Computed values

| formula | symmetry | case | functional | remark | result |
|---|---|---|---|---|---|
| Sn2CGe | P-4m2 | at 6 GPa | rev-vdW-DF2 | doubtful | volume 20.9 Å3/atom |
| SnS₂ (tin sulfide) | I-42d | (100)-plane biaxial strain: -1.5% | LDA | - | energy difference ΔE with respect to the unstrained lattice 1.959 meV/atom; half-trace of the in-plane stress tensor (compression negative) -0.747 GPa |
| CdCu₃O₄ (cadmium copper oxide) | Pm | - | GGA-PBE | - | DOS(EF) 0.661 states/eV per atom |
| scheelite-type HfGeO₄ | - | +4.5% shear, axes [100] and [001] | optB88-vdW | doubtful | orientationally averaged effective hole mass (harmonic average) 1.412 m_e |
| K₂MoCl₆ (potassium molybdenum chloride) | Fm-3m | - | revPBE | - | mean density of states in a window of roughly ±0.2 eV centred on EF 0.564 states/eV per atom; spin polarization around the Fermi energy 100 %; maximum atom-resolved spin moment 1.655 μB |
| Al₄AsSb₃ | R3m | (0001) biaxial strain, ε∥ = +3%, ε⊥ = 0 | GGA-PBEsol | doubtful: the gap is so narrow that the bands may be inverted | orientationally averaged effective hole mass (harmonic average) 0.149 m_e |
| BaCuGaP₂ (barium copper gallium phosphide) | I-4m2 | uniaxial [100] strain of +0.5% | GGA-PBEsol | doubtful | mean density of states in a window of roughly ±0.2 eV centred on EF 0.115 states/eV per atom; uniaxial stress (tension positive) 0.557 GPa |
| CsLuC₂O₆ | C2/c | uniaxial [100] strain of -2% | HSE06@PBE | - | calculated smallest direct gap 6.737 eV |
| AuSi₂N₃ | Cmc2₁ | - | r²SCAN | - | calculated smallest direct gap 2.077 eV |
| GaAl₂Sb₃ (gallium aluminum antimonide) | P3m1 | under an applied pressure of 3 GPa | HSE06@PBE | - | calculated smallest direct gap 1.378 eV |
| CdZn5S3Se3 | Cm | - | PW91 | - | CBM effective mass 0.14 m_e |
| Li3N | P6/mmm | +2% biaxial strain in the (0001) plane | GGA-PBE | without LO-TO splitting | highest optical phonon frequency at Γ 676 cm-1 |
| In₃NSb₂ | P3m1 | - | optB88-vdW | - | mean density of states in a window of roughly ±0.2 eV centred on EF 0.290 states/eV per atom |
| alpha-SnO | P4/nmm | +0.8% biaxial strain in the (100) plane | PBE+D3(BJ) | without LO-TO splitting | highest optical phonon frequency at Γ 451 cm-1 |
| HfTaNb₂N₄ (hafnium tantalum niobium nitride) | P3m1 | - | r²SCAN | - | mean density of states in a window of roughly ±0.2 eV centred on EF 0.249 states/eV per atom |
| In₅AlN₄P₂ | Cm | uniaxial [100] strain of +3.6% | GGA-PBE | - | energy difference ΔE with respect to the unstrained lattice 7.988 meV/atom; uniaxial stress (tension positive) 4.046 GPa |